Computed values

## BN in F-43m, interstitial B, charge 0, spin 1/2, about C2v symmetry, nucleus: N with 4 B at 1.52 to 1.58 Å, 2.23 Å from the atom with the most spin, mean of 4 alike
HSE06 results
principal ¹⁴N hyperfine value (smallest in size): 7.58 MHz
principal ¹⁴N hyperfine value (middle in size): 7.65 MHz
principal ¹⁴N hyperfine value (largest in size): 11.2 MHz
core-polarization part of the isotropic ¹⁴N hyperfine coupling: -0.79 MHz

## HfZrO4 in Pc, F on O's site next to Si on Hf's site, an ordered alloy, in its lowest form at each charge
r2SCAN results
remark: its two charges lie on unlike sites or axes; not checked against measurements
transition level above valence band (+1/-1): 4.21 eV
pressure coefficient of the transition level's height above the valence band (+1/-1): 7 meV/GPa
pressure coefficient of the transition level's depth below the conduction band (+1/-1): 6 meV/GPa

## Cu(111) with a 1 ML pseudomorphic Rh cap
RPBE results
remark: the added element's arrangement is assumed
work function: 5.22 eV

## Al(C2H5)2* → Al(C2H5)* + C2H5* on Al-terminated θ-CuAl2(001)
rev-vdW-DF2 results
remark: this method missed its lab check
activation barrier from the adsorbed reactant: 0.08 eV

## the gas-phase dissociative ionization e⁻ + SeHMe → SeMe + H⁺ + 2 e⁻
r2SCAN-D4//ωB97X-D3(BJ) results
remark: not checked against measurements
thermochemical threshold energy at 0 K: 16.73 eV

## TiCl4 adsorbed on bare Ru(0001), coverage 0.99 per nm², intact
r2SCAN+rVV10 results
deformation energy of the surface: 0.21 eV
deformation energy of the adsorbate: 3.42 eV
interaction energy of the deformed adsorbate and surface: -7.16 eV
nonlocal dispersion term of the adsorption energy: -0.84 eV
zero-point energy change on adsorption: 0.00 eV
highest harmonic wavenumber of the adsorbate: 316 cm-1

## hydrolytic Si–N scission by the acid H3O⁺(aq) in a Si(NH2)2(OH)-NHSiH3 cluster representing silicon nitride, 3 further explicit waters, etchant at 1 mol/L, associative path
ωB97M-V/SMD//B3LYP-D4 results
remark: this method missed its lab check
Gibbs energy of the reactant complex relative to the separated reactants (25 °C): -17.6 kJ/mol
Gibbs energy of the first transition state relative to the separated reactants (Si-O forms, 25 °C): 0.7 kJ/mol
Gibbs energy of the first intermediate relative to the separated reactants (adduct, 25 °C): -18.0 kJ/mol
Gibbs energy of the second transition state relative to the separated reactants (3 H transfers, 25 °C): 1.2 kJ/mol
Gibbs energy of the second intermediate relative to the separated reactants (adduct, 25 °C): -64.4 kJ/mol
Gibbs energy of the third transition state relative to the separated reactants (Si-O forms, 25 °C): -18.1 kJ/mol

## α-quartz SiO2 in P3221, Be on Si's site, in its lowest form at each charge
DD-r2SCAN results
remark: not checked against measurements
relaxation volume (charge -2, Fermi level at the valence band top): -3.1 Å³
relaxation volume (charge -2, Fermi level at the conduction band bottom): -44.4 Å³
slope of the formation energy with tensile biaxial strain in the (001) plane (charge -2, Fermi level at the valence band top): -3 meV/%
slope of the formation energy with tensile strain under uniaxial stress along [100] (charge -2, Fermi level at the valence band top): -1 meV/%